DFT results

BiTe in P-3m1, Y substituting for Bi (site 3 of 3), 1 in 18 / HSE06+D3(BJ) / calculated energy gap between occupied and unoccupied states 0.024 eV
tetragonal ScGe<sub>2</sub>TaO<sub>8</sub> in No. 119, H<sub>i</sub><sup>0</sup> center, 24-atom supercell / r2SCAN+rVV10 (remark: doubtful: differences from other cells or methods may come from unequal k-meshes, smearings or other settings) / maximum spin magnetic moment on a single atom 0.443 Bohr magnetons
tetragonal ScRhCuSi<sub>2</sub>(100) slab in No. 119, 5.7 Å thick film / PBEsol / E<sub>surf</sub> 1.98 J/m²
VP2O7 in P1, neutral O vacancy (site 2 of 4), 40-atom cell / r2SCAN+D3(BJ)-ATM / M<sub>tot</sub> per cell 4 Bohr magnetons / maximum spin magnetic moment on a single atom 0.773 Bohr magnetons